Crystal	Space group	Case	Functional	CBM depth below vacuum [eV]
Si3 Sn1	Fmm2, No. 42	(010) slab, 14.5 Å layer with hydrogen surface passivation	optB88-vdW	3.9